Computed values

1. L12 YPd3 (Pm-3m), (111) facet, 7.0 Å film: r2SCAN meta-GGA electronic DOS in a window of about ±0.2 eV centered on the Fermi energy 0.369 states/eV per atom
2. Na2CdGeSe4 (I-4), Sb substituting for Ge, 1 in 4: r2SCAN meta-GGA calculated widest gap in the density of states around E_F 0.976 eV, calculated energy gap between occupied and unoccupied states 0.224 eV
3. V4Mo5 intermetallic (C2/m), (110) facet, 3.7 Å film: HSE06 hybrid DFT electronic DOS in a window of about ±0.2 eV centered on the Fermi energy 0.704 states/eV per atom
4. indium aluminum arsenide In2AlAs3 (P-3m1): DFT (PBEsol) calculated electronic band gap 0.0 eV
5. tantalum tungsten selenide Ta3WSe8 (Cm), neutral selenium vacancy (site 8 of 8), 36-atom cell: mBEEF electronic DOS in a window of about ±0.4 eV centered on the Fermi energy 0.338 states/eV per atom
6. ScAg2Al3 intermetallic (P6/mmm): r2SCAN meta-GGA electronic DOS in a window of about ±0.4 eV centered on the Fermi energy 0.295 states/eV per atom
7. lanthanum aluminum germanide La3Al2Ge4 (C2/m): EV93 electronic DOS in a window of about ±0.4 eV centered on the Fermi energy 0.513 states/eV per atom
8. Ti5Si3 (P63/mcm), Fe substituting for Si, 1 in 12: HSE06 hybrid DFT substitution energy 3.9 eV
9. Ca4GeS5, (100) thin film, about 9 Å thick (on the ordered crystal's own axes), with Cd for the outermost Ca: HSE06 hybrid DFT electron affinity (EA) 3.4 eV
10. CuZn2Al intermetallic (I4/mmm), (100) facet, 5.6 Å film: HSE06 hybrid DFT (remark: doubtful) electronic DOS in a window of about ±0.2 eV centered on the Fermi energy 0.291 states/eV per atom
11. Mg2SiO4 (Cmc2_1), silicon-site molybdenum, 1 in 6: WC (remark: doubtful) calculated widest gap in the density of states around E_F 2.590 eV; vs experimental value: undoped Mg2SiO4 (forsterite, Pnma): band gap 8.8 eV (298 K, approximate value)
12. silver tantalum fluoride AgTaF6 (P4_2/mcm), fluorine-site bromine (site 1 of 2), 1 in 24: DFT-LDA (remark: doubtful: it includes the strain energy of another functional's geometry) substitution energy 2.5 eV
13. Sc4AgZn5 intermetallic (P4/mmm): DFT (PBEsol) (remark: without LO-TO splitting) ω_max(Γ) 216 cm⁻¹
14. Zr3TaWC5 (Cm), neutral Ta-on-Zr antisite (site 3 of 3), 30-atom cell: optPBE-vdW electronic DOS in a window of about ±0.4 eV centered on the Fermi energy 0.279 states/eV per atom
15. lithium arsenide Li3As (P6_3/mmc): evGW0@r2SCAN calculated electronic band gap 1.4 eV
16. ordered SnS1.2Se0.8 (P3m1), neutral antisite sulfur on the selenium sublattice (site 2 of 4), 45-atom cell, from the pure elements: revTPSS (remark: doubtful: it includes the strain energy of another functional's geometry) E_form -0.1 eV